Computed values

Within optB88-vdW, C4H10Se (P1, no. 1) is found to have an average electron effective mass of 1.00 m_e.

I2Br (C2, no. 5) (+0.5% [100] uniaxial strain) was studied in rev-vdW-DF2, where its average electron effective mass equals 0.69 m_e.

Within LAK, KSrAs (P4/nmm, no. 129) (same cell size and shape as KSrSb) is found to have an average electron effective mass of 0.24 m_e.

Within r²SCAN, BaSrIn4O8 (Pm, no. 6) is found to have an average electron effective mass of 0.32 m_e.

Zn2AlPN4 (I-4, no. 82) was studied in optB88-vdW, where its average electron effective mass equals 0.32 m_e.

Within GGA-PBEsol, CaZrO3 (R-3c, no. 167) is found to have an average electron effective mass of 0.69 m_e.

Within GGA-PBEsol, ordered Si0.5Ge0.5C (P3m1, no. 156) (4 GPa) is found to have an average electron effective mass of 0.39 m_e.

Within MS-PBEl, BaCdS2O8 (R-3, no. 148) is found to have an average electron effective mass of 0.65 m_e.

Within r²SCAN, PdTl2F6 (P-3m1) is found to have an average electron effective mass of 3.32 m_e.

Within r²SCAN, Bi6O8Se (R-3, no. 148) (same cell size and shape as Bi6O8S) is found to have an average electron effective mass of 0.46 m_e.

Within GGA-PBEsol, CsGeO6Cl (P312, no. 149) (-1.6% [11-20] uniaxial strain) is found to have an average electron effective mass of 0.72 m_e.

CuSiO3 (Pmma) (-2.4% biaxial strain in the (001) plane, other dimensions held) was studied in rev-vdW-DF2 (remark: not the ground state; doubtful: the gap is so narrow that the bands may be inverted), where its average electron effective mass equals 1.97 m_e.